Computed values

compound  symmetry  method  remark  energy relative to the composition-weighted average of BaSrSnS<sub>4</sub> and BaSrHfS<sub>4</sub> in their P21/m forms [meV per atom]
Ba<sub>2</sub>Sr<sub>2</sub>HfSnS<sub>8</sub>  Pm  HSE12s  doubtful: it includes the strain energy of another functional's geometry  0.319